Simulation summary

| Compound | Space group | System | Theory | Remark | Result |
|---|---|---|---|---|---|
| Zn2Si2SbAs3 | C2 | Sb on As's site, site 4c at 0.25 0.27 0.74, in the growth that favours it most | r²SCAN with HSE06 band edges | - | E$_f$(q = 0, E$_F$ = E$_{VBM}$) 0.20 eV |
| CaFe2O4-type BaLa$_2$O$_4$ | - | Zr-for-La substitution, Wyckoff position 4c at (0.07, 0.25, 0.89) | HSE06 hybrid DFT | - | (0/+1) donor level above the valence band 4.53 eV; (0/+1) donor level below the conduction band 0.01 eV |
| beta-Sr$_2$CrO$_4$(100) surface | - | top layer O, then Sr (out of SrO) and SrO, from the bulk band edges | HSE06 hybrid DFT | - | IP 4.27 eV |
| ordered CdSn$_{0.5}$Si$_{0.5}$P$_2$(001) surface | No. 82 | top layer a half-occupied layer of P, then CdSi, from the bulk band edges | r2SCAN meta-GGA | - | CBM depth below vacuum 4.25 eV |
| Na$_2$UO$_2$(BO$_3$) | No. 63 | (110) facet, top layer O, then U | r²SCAN+U | - | direction-averaged surface stress (tensile positive) 0.6 N/m |
| syngenite (K$_2$Ca(SO$_4$)$_2$·H$_2$O) | - | (011) facet, top layer H (out of H2O), then O, OH (out of H2O) and O, from the bulk band edges | r2SCAN meta-GGA | - | CBM depth below vacuum 0.13 eV |
| BaP3 | C2/m | Se on P's site, site 8j at 0.08 0.27 0.71 | HSE06 hybrid DFT | further charges may be stable | (−1/+1) transition level above the valence band 0.98 eV; (−1/+1) transition level below the conduction band 0.19 eV |
| Pb0.257Sn0.743Te | Fm-3m | random alloy | r²SCAN+rVV10 | - | average volume per atom 32.6 Å³ per atom |
| Ta$_{0.75}$Mo$_{2.25}$B$_2$ | No. 127 | random substitutional alloy | r2SCAN meta-GGA | - | formation energy -0.50 eV atom⁻¹ |
| rock-salt CaTe(100) surface | No. 225 | top layer CaTe, then CaTe | r²SCAN+rVV10 | - | outward displacement of the outermost Ca atoms relative to the slab centre -0.11 Å; outward displacement of the outermost Te atoms relative to the slab centre 0.08 Å |
| Ba$_4$Zr$_3$O$_{10}$ | No. 139 | K-for-Ba substitution, 4e site (0, 0, 0.3) | r²SCAN with HSE06 band edges | - | zero-phonon line energy E$_{ZPL}$ for capture of an electron by the defect with charge 0 3.97 eV; lattice reorganization energy λ (e⁻ capture, initial q = 0) 1.14 eV; mean phonon energy of the q → q − 1 electron-capture transition with q = 0 47 meV; HR factor S, lower limit (e⁻ capture, charge state 0) 24.2; classical NMP barrier (e⁻ capture, initial charge state 0) 1.74 eV; E$_{em}$ (radiative e⁻ capture, initial charge 0) 2.82 eV |
| m-HfO$_2$ | - | Ba–Zr complex (Ba$_\text{Hf}$–Zr$_\text{Hf}$) | PBE0 | the host may rearrange around Ba_Hf–Zr_Hf(0) | metastable (−1/0) acceptor level above the valence band 2.00 eV |